First-principles data

- Cs4Y2O4(O2) (C2/m): HSE06 calculated min. direct gap 4.09 eV, calculated E$_{gap}$ with SO coupling 4.04 eV
- Al$_{2}$S$_{3}$ (Cc): r²SCAN Al 3p orbital occupancy per atom 1.6, S 3p orbital occupancy per atom 4.7, DOS-weighted average of E − E$_{VBM}$ over occupied S 3p states -2.50 eV
- GeRhSr (P4/nmm): r²SCAN+rVV10 L* value 72, CIELAB red-green coordinate a* 6, b* 13, metric chroma C*$_{ab}$ 15
- Ta2ZnAl3 (P63/mmc): r²SCAN (remark: metallic, and in good metals electrons carry most of the heat) bulk-to-shear modulus ratio 1.43, longitudinal sound velocity v$_{L}$ 5.88 km s⁻¹, transverse elastic wave velocity v$_{t}$ 3.54 km s⁻¹, average elastic wave velocity v$_{m}$ 3.91 km s⁻¹, Debye temperature (Θ$_{D}$) 470 K, minimum lattice thermal conductivity κ$_{min}$ 1.2 W/(m·K)